First-principles data

[DFT-r2SCAN] KLiCuF5 (space group Amm2, #38): largest atom-resolved magnetic moment = 1.04 Bohr magnetons, saturation magnetization = 0.00 T, FM stabilisation energy against the most favourable competing order = -178 meV per magnetic atom
[DFT-r2SCAN] Cs2Nb3ReO12 (space group R3m, #160): ε_elec from r2SCAN = 4.83